Computed values

crystal	system	theory	remark	result
Sn-for-Ga substitution with extra H near the interface of a-SiO2 capping a-InGaZnO4 (model 2)	3.9 Å deep in a-InGaZnO4, measured from interface 1	DFT-r2SCAN	one site in one model; this method missed its lab check	O-H bond length (charge state +2) 1.036 Å; harmonic O-H stretch wavenumber (charge state +2) 2345 cm-1; harmonic O-D stretch wavenumber (charge state +2) 1707 cm-1
an O vacancy with added H near the interface of amorphous Al2O3 on amorphous In3GaZn2O8	0.6 Å into the amorphous In3GaZn2O8 from interface 2	DFT-r2SCAN	one site in one model; the passivant doesn't stay bonded at the defect; this method missed its lab check	O-H bond length (charge state +3) 0.995 Å; harmonic O-H stretch wavenumber (charge state +3) 3166 cm-1; anharmonic O-H stretch wavenumber (charge state +3) 2790 cm-1; harmonic O-D stretch wavenumber (charge state +3) 2305 cm-1; anharmonic O-D stretch wavenumber (charge state +3) 2112 cm-1
an O vacancy with added NH near the interface of amorphous HfO2 on amorphous In2O3	2.0 Å into the amorphous HfO2 from interface 1	DFT-r2SCAN	one site in one model; the passivant doesn't stay bonded at the defect; this method missed its lab check	O-H bond length (charge state +4) 0.970 Å; harmonic O-H stretch wavenumber (charge state +4) 3665 cm-1; anharmonic O-H stretch wavenumber (charge state +4) 3474 cm-1; harmonic O-D stretch wavenumber (charge state +4) 2668 cm-1; anharmonic O-D stretch wavenumber (charge state +4) 2566 cm-1
V_O–2H complex near the interface of a-Al2O3 on a-InGaZnO4	0.4 Å deep in a-Al2O3, measured from interface 2	DFT-r2SCAN	one site in one model; the passivant doesn't stay bonded at the defect; this method missed its lab check	O-H bond length (charge state +4) 0.991 Å; harmonic O-H stretch wavenumber (charge state +4) 3209 cm-1; anharmonic O-H stretch wavenumber (charge state +4) 2876 cm-1; harmonic O-D stretch wavenumber (charge state +4) 2337 cm-1; anharmonic O-D stretch wavenumber (charge state +4) 2162 cm-1